Simulation summary

formula	case	theory	result
clean Si(100)-p(2×2) buckled-dimer surface after addition of 5.1 H atoms per nm²	recoil ejection of SiH from the surface, recoil: 9.696 eV to whole SiH, direction: outward normal, Si-Si bonds to surface: 3, depth of group's Si below highest atom: 1.39 Å, cell: 1.18 nm², temperature: 0 K, one trajectory	r²SCAN molecular dynamics	F_restoring on SiH at t = 6.84 fs 3.59 eV/Å; F_restoring on SiH at t = 14.16 fs 4.73 eV/Å; F_restoring on SiH at t = 22.79 fs 3.49 eV/Å; F_restoring on SiH at t = 32.39 fs 1.82 eV/Å; F_restoring on SiH at t = 44.21 fs 1.47 eV/Å; F_restoring on SiH at t = 58.69 fs 0.95 eV/Å
Si0.5Ge0.5(100)-(2×1), with one H on each dimer atom	recoil ejection of SiH from the surface, kick along the outward normal to the group SiH as a whole, which has 3 Si-Ge bonds to the surface and whose Si lies 1.47 Å below the highest atom, 1.22 nm² cell at 0 K, one trajectory after a recoil of 8.318 eV	r²SCAN molecular dynamics	F_restoring on SiH at t = 86.1 fs 0.66 eV/Å; F_restoring on SiH at t = 107.34 fs 0.80 eV/Å; F_restoring on SiH at t = 138.43 fs 0.20 eV/Å